{"formula": "the Σ19 (532)[-111] symmetric tilt grain boundary in fcc Au", "xc": "LAK + Landauer transport", "remark": "the same calculation in r2SCAN missed its lab check", "specific resistance [fΩ m²]": 0.223, "mean electron reflection probability [%]": 16.3, "Landauer conductance per area [×10¹⁵ S/m²]": 0.7310}
{"formula": "fcc Cu(111)/Cl (12 atoms/nm²)/fcc Cu(111) interface", "case": "listed from the bottom up, close-packed rows parallel, the two leads aligned", "xc": "PBEsol + Landauer transport", "remark": "the same calculation in r2SCAN missed its lab check on sharp joins of pure metals; an idealized interface; tunneling, so only an order of magnitude", "specific resistance [fΩ m²]": 129, "mean electron reflection probability [%]": 99.3, "Landauer conductance per area [×10¹⁵ S/m²]": 0.007696}
{"formula": "fcc Rh(111) / 4 atomic planes of Mo2N (fcc metal with ordered N in half of its octahedral holes)(001) / fcc Rh(111) junction", "case": "listed from the bottom up, matched at 15:5:15 surface cells, strained by up to 2.5%, each crystal's close-packed rows turned from the last one's by 4° then 4°, the two leads twinned", "xc": "PBEsol + Landauer transport", "remark": "the same calculation in r2SCAN missed its lab check on sharp joins of pure metals; an idealized interface", "specific resistance [fΩ m²]": 2.20, "mean electron reflection probability [%]": 83.1, "Landauer conductance per area [×10¹⁵ S/m²]": 0.3779}
{"formula": "asymmetric 61.9° grain boundary (1 -5 5)/(-7 -1 1) (Σ17) in CsCl-type ScAl", "xc": "r2SCAN + Landauer transport", "remark": "this method missed its lab check on pure metals' clean boundaries; a lower structure may exist; may depend on the cell's size; may not be converged", "specific resistance [fΩ m²]": 3.78, "mean electron reflection probability (incident from the (1 -5 5) grain) [%]": 59.3, "mean electron reflection probability (incident from the (-7 -1 1) grain) [%]": 58.7, "Landauer conductance per area [×10¹⁵ S/m²]": 0.1561}
{"formula": "bcc Mo(110) / Rh2Si-terminated MnP-type RhSi(101) junction", "case": "listed from the bottom up, matched at 8:2 surface cells, strained by up to 2.7%, each crystal's close-packed rows turned from the last one's by 4°", "xc": "LAK + Landauer transport", "remark": "the same calculation in r2SCAN missed its lab check on sharp joins of pure metals; an idealized interface; sensitive to the cell, as the crystal has few channels", "specific resistance [fΩ m²]": 7.50, "mean electron reflection probability (incident from the lower Mo) [%]": 92.0, "mean electron reflection probability (incident from the upper RhSi) [%]": 48.2, "Landauer conductance per area [×10¹⁵ S/m²]": 0.09351}
{"formula": "Σ7 (41-50) twin boundary in WC-type WC", "xc": "r2SCAN + Landauer transport", "remark": "this method missed its lab check on pure metals' clean boundaries", "specific resistance [fΩ m²]": 7.63, "mean electron reflection probability [%]": 67.2, "Landauer conductance per area [×10¹⁵ S/m²]": 0.08814}
{"formula": "the asymmetric 44° grain boundary (1 0 1)/(4 3 -5) in Os2Al3-type Ru2Al3", "xc": "LAK + Landauer transport", "remark": "the same calculation in r2SCAN missed its lab check on pure metals' clean boundaries", "specific resistance [fΩ m²]": 2.47, "mean electron reflection probability (incident from the (1 0 1) grain) [%]": 53.4, "mean electron reflection probability (incident from the (4 3 -5) grain) [%]": 56.3, "Landauer conductance per area [×10¹⁵ S/m²]": 0.2218}
{"formula": "Σ57 (227)[1-10] symmetric tilt grain boundary in fcc Al", "xc": "LAK + Landauer transport", "remark": "the same calculation in r2SCAN missed its lab check", "specific resistance [fΩ m²]": 0.318, "mean electron reflection probability [%]": 31.1, "Landauer conductance per area [×10¹⁵ S/m²]": 0.9759}
{"formula": "the MnP-type NiSi(010) / 3.5 C atoms per nm² / MnP-type NiSi(010) junction", "case": "listed from the bottom up, close-packed rows parallel", "xc": "r2SCAN + Landauer transport", "remark": "this method missed its lab check on sharp joins of pure metals; an idealized interface", "specific resistance [fΩ m²]": 1.09, "mean electron reflection probability [%]": 37.7, "Landauer conductance per area [×10¹⁵ S/m²]": 0.3470}
{"formula": "[1-210] symmetric tilt grain boundary with boundary plane (10-12) in hcp Re", "xc": "LAK + Landauer transport", "remark": "the same calculation in r2SCAN missed its lab check", "specific resistance [fΩ m²]": 0.701, "mean electron reflection probability [%]": 46.7, "Landauer conductance per area [×10¹⁵ S/m²]": 0.6652}
{"formula": "Σ13 (431)[-111] symmetric tilt grain boundary in CsCl-type RuAl", "xc": "PBEsol + Landauer transport", "remark": "the same calculation in r2SCAN missed its lab check on pure metals' clean boundaries; its magnetic state is unsure", "specific resistance [fΩ m²]": 1.06, "mean electron reflection probability [%]": 59.2, "Landauer conductance per area [×10¹⁵ S/m²]": 0.5586}
{"formula": "fcc Ir Σ11[1-10](332) STGB", "xc": "r2SCAN + Landauer transport", "remark": "this method missed its lab check", "specific resistance [fΩ m²]": 0.492, "mean electron reflection probability [%]": 48.6, "Landauer conductance per area [×10¹⁵ S/m²]": 0.9887}
{"formula": "Ir(111) (fcc)/Ru2Al3(110) (Os2Al3-type) contact", "case": "listed from the bottom up, matched at 15:3 surface cells, strained by up to 2.1%, each crystal's close-packed rows turned from the last one's by 25°", "xc": "LAK + Landauer transport", "remark": "the same calculation in r2SCAN missed its lab check on sharp joins of pure metals; an idealized interface", "specific resistance [fΩ m²]": 2.28, "mean electron reflection probability (incident from the lower Ir) [%]": 84.9, "mean electron reflection probability (incident from the upper Ru2Al3) [%]": 44.5, "Landauer conductance per area [×10¹⁵ S/m²]": 0.2833}
{"formula": "the antiphase boundary on (1 1 0) with displacement vector 1/2[1 -1 0] in L12 Al3Li", "xc": "LAK + Landauer transport", "remark": "the same calculation in r2SCAN missed its lab check on pure metals' clean boundaries", "specific resistance [fΩ m²]": 0.194, "mean electron reflection probability [%]": 14.9, "Landauer conductance per area [×10¹⁵ S/m²]": 0.7700}
{"formula": "Mo/Ti3SiN4/Mo sandwich with bcc (110) leads and ~10 Å of melt-quenched Ti3SiN4", "case": "mean of 3 small samples, listed from the bottom up, close-packed rows parallel", "xc": "r2SCAN + Landauer transport", "remark": "this method missed its lab check on sharp joins of pure metals; a learned potential made the glass", "specific resistance [fΩ m²]": 5.42}
{"formula": "Σ43 (335)[1-10] symmetric tilt grain boundary in rock-salt ZrN", "xc": "r2SCAN + Landauer transport", "remark": "this method missed its lab check on pure metals' clean boundaries", "specific resistance [fΩ m²]": 1.38, "mean electron reflection probability [%]": 61.3, "Landauer conductance per area [×10¹⁵ S/m²]": 0.4447}
{"formula": "asymmetric 93° grain boundary (-1 -1 0)/(4 0 1) in C49 ZrSi2", "xc": "LAK + Landauer transport", "remark": "the same calculation in r2SCAN missed its lab check on pure metals' clean boundaries", "specific resistance [fΩ m²]": 5.34, "mean electron reflection probability (incident from the (-1 -1 0) grain) [%]": 62.1, "mean electron reflection probability (incident from the (4 0 1) grain) [%]": 62.9, "Landauer conductance per area [×10¹⁵ S/m²]": 0.1171}
{"formula": "fcc Rh(111) / 4 atomic planes of W2N (fcc metal with ordered N in half of its octahedral holes)(001) / fcc Rh(111) junction", "case": "listed from the bottom up, matched at 15:5:15 surface cells, strained by up to 2%, each crystal's close-packed rows turned from the last one's by 4° then 4°, the two leads aligned", "xc": "PBEsol + Landauer transport", "remark": "the same calculation in r2SCAN missed its lab check on sharp joins of pure metals; an idealized interface; a layer is distorted or partly rebuilt; a lower structure may exist", "specific resistance [fΩ m²]": 2.49, "mean electron reflection probability [%]": 84.7, "Landauer conductance per area [×10¹⁵ S/m²]": 0.3403}
{"formula": "bcc-W(110)/RuSi(110) (CsCl structure) heterointerface", "case": "listed from the bottom up, matched at 11:6 surface cells, strained by up to 2.1%, each crystal's close-packed rows turned from the last one's by 9°", "xc": "PBEsol + spin-orbit coupling + Landauer transport", "remark": "the same calculation in r2SCAN missed its lab check on sharp joins of pure metals; an idealized interface", "specific resistance [fΩ m²]": 4.26, "mean electron reflection probability (incident from the lower W) [%]": 80.0, "mean electron reflection probability (incident from the upper RuSi) [%]": 56.3, "Landauer conductance per area [×10¹⁵ S/m²]": 0.1601}
{"formula": "Si-rich antiphase boundary on (0 0 1) with displacement vector 1/3[0 0 -1] in C11b WSi2", "xc": "PBEsol + Landauer transport", "remark": "the same calculation in r2SCAN missed its lab check on pure metals' clean boundaries; sensitive to the cell, as the crystal has few channels", "specific resistance [fΩ m²]": 3.07, "mean electron reflection probability [%]": 31.6, "Landauer conductance per area [×10¹⁵ S/m²]": 0.1028}
{"formula": "the Σ11 (441)/(-2-25)[1-10] asymmetric tilt grain boundary in CsCl-type IrAl", "xc": "PBEsol + Landauer transport", "remark": "the same calculation in r2SCAN missed its lab check on pure metals' clean boundaries; may not be converged", "specific resistance [fΩ m²]": 10.8, "mean electron reflection probability (incident from the (441) grain) [%]": 77.7, "mean electron reflection probability (incident from the (-2-25) grain) [%]": 78.1, "Landauer conductance per area [×10¹⁵ S/m²]": 0.07222}
{"formula": "hcp Ru(0001) on both sides of 7 C atoms per nm²", "case": "listed from the bottom up, close-packed rows parallel", "xc": "r2SCAN + Landauer transport", "remark": "this method missed its lab check on sharp joins of pure metals; an idealized interface", "specific resistance [fΩ m²]": 0.510, "mean electron reflection probability [%]": 46.4, "Landauer conductance per area [×10¹⁵ S/m²]": 0.9098}
{"formula": "the N-terminated rock-salt TiN(111) / Al-terminated θ-CuAl2(110) junction", "case": "listed from the bottom up, matched at 19:7 surface cells, strained by up to 1.4%, each crystal's close-packed rows turned from the last one's by 10°", "xc": "PBEsol + Landauer transport", "remark": "the same calculation in r2SCAN missed its lab check on sharp joins of pure metals; an idealized interface; may not be converged; a layer is distorted or partly rebuilt; a lower structure may exist", "specific resistance [fΩ m²]": 3.41, "mean electron reflection probability (incident from the lower TiN) [%]": 82.4, "mean electron reflection probability (incident from the upper CuAl2) [%]": 75.3, "Landauer conductance per area [×10¹⁵ S/m²]": 0.2313}
{"formula": "Σ41 (910)[001] symmetric tilt grain boundary in bcc Nb", "xc": "r2SCAN + Landauer transport", "remark": "this method missed its lab check; may depend on the cell's size", "specific resistance [fΩ m²]": 0.385, "mean electron reflection probability [%]": 42.7, "Landauer conductance per area [×10¹⁵ S/m²]": 1.109}
{"formula": "107-degree asymmetric grain boundary joining (3 1 -7) and (-1 -5 7) planes in TiSi2 with the C54 structure", "case": "with a the shortest axis and c the longest", "xc": "LAK + Landauer transport", "remark": "the same calculation in r2SCAN missed its lab check on pure metals' clean boundaries; a form of nearly equal energy has another resistance", "specific resistance [fΩ m²]": 1.96, "mean electron reflection probability [%]": 54.4, "Landauer conductance per area [×10¹⁵ S/m²]": 0.2774}
{"formula": "the D023 Al3Zr(114) / 7 atomic planes of N-terminated rock-salt TiN(111) / D023 Al3Zr(114) junction", "case": "listed from the bottom up, matched at 1:8:1 surface cells, strained by up to 3.6%, close-packed rows parallel, the two leads aligned", "xc": "PBEsol + Landauer transport", "remark": "the same calculation in r2SCAN missed its lab check on sharp joins of pure metals; an idealized interface", "specific resistance [fΩ m²]": 3.68, "mean electron reflection probability [%]": 58.2, "Landauer conductance per area [×10¹⁵ S/m²]": 0.1581}
{"formula": "fcc Rh(111) / 1 atomic plane of rock-salt TiN(001) / fcc Rh(111) junction", "case": "listed from the bottom up, matched at 16:11:16 surface cells, strained by up to 1.6%, each crystal's close-packed rows turned from the last one's by 4° then 4°, the two leads twinned", "xc": "r2SCAN + Landauer transport", "remark": "this method missed its lab check on sharp joins of pure metals; an idealized interface; it has moments that may be an artifact", "specific resistance [fΩ m²]": 0.859, "mean electron reflection probability [%]": 65.7, "Landauer conductance per area [×10¹⁵ S/m²]": 0.7642}
{"formula": "Si-terminated fluorite CoSi2(111)/C/Si-terminated fluorite CoSi2(111) junction with 8.2 C atoms/nm²", "case": "listed from the bottom up, close-packed rows parallel, the two leads aligned", "xc": "LAK + Landauer transport", "remark": "the same calculation in r2SCAN missed its lab check on sharp joins of pure metals; an idealized interface", "specific resistance [fΩ m²]": 1.04, "mean electron reflection probability [%]": 46.0, "Landauer conductance per area [×10¹⁵ S/m²]": 0.4431}
{"formula": "Σ55 (756)[11-2] symmetric tilt grain boundary in bcc W", "xc": "LAK + Landauer transport", "remark": "the same calculation in r2SCAN missed its lab check", "specific resistance [fΩ m²]": 1.58, "mean electron reflection probability [%]": 53.8, "Landauer conductance per area [×10¹⁵ S/m²]": 0.3395}
{"formula": "CsCl-type IrAl(110) / Ta-terminated rock-salt TaN(111) (7 atomic planes) / CsCl-type IrAl(110) junction", "case": "listed from the bottom up, matched at 8:12:8 surface cells, strained by up to 3.2%, each crystal's close-packed rows turned from the last one's by 7° then 7°", "xc": "LAK + Landauer transport", "remark": "the same calculation in r2SCAN missed its lab check on sharp joins of pure metals; an idealized interface; a layer is distorted or partly rebuilt", "specific resistance [fΩ m²]": 25.7, "mean electron reflection probability [%]": 87.3, "Landauer conductance per area [×10¹⁵ S/m²]": 0.03400}
{"formula": "Mo-terminated A15 Mo3Si(001) / 4 atomic planes of hcp Ru(0001) / Mo-terminated A15 Mo3Si(001) junction", "case": "listed from the bottom up, matched at 4:15:4 surface cells, strained by up to 1.4%, each crystal's close-packed rows turned from the last one's by 14° then 14°", "xc": "PBEsol + Landauer transport", "remark": "the same calculation in r2SCAN missed its lab check on sharp joins of pure metals; an idealized interface", "specific resistance [fΩ m²]": 2.33, "mean electron reflection probability [%]": 65.0, "Landauer conductance per area [×10¹⁵ S/m²]": 0.2782}
{"formula": "Mo/TaN/Mo sandwich with bcc (110) leads and ~15 Å of melt-quenched TaN", "case": "the lowest in energy of 3 small samples, listed from the bottom up, close-packed rows parallel", "xc": "LAK + Landauer transport", "remark": "the same calculation in r2SCAN missed its lab check on sharp joins of pure metals; a learned potential made the glass", "specific resistance [fΩ m²]": 6.15, "mean electron reflection probability [%]": 87.3, "Landauer conductance per area [×10¹⁵ S/m²]": 0.1419}